Calculated properties

With vdW-DF2, we obtain for a neutral cadmium monovacancy (V$_\text{Cd}$) (site 4 of 4) in Mg$_{3}$Cd$_{4}$S$_{6}$Se (Cm, #8) (28 atoms per supercell) (remark: doubtful: the moment doesn't fit the electron count, so bands are partly filled on this k-mesh) a net spin moment of the cell of 1.471 μB and a largest spin moment on one atom of 0.277 μB.
Calculations on Ba$_{6}$Ni$_{2}$SiO$_{7}$ (P1, #1) (pair in the close arrangement) with r2SCAN+rVV10 yield a net spin moment of the cell of 6 μB and a largest spin moment on one atom of 1.438 μB.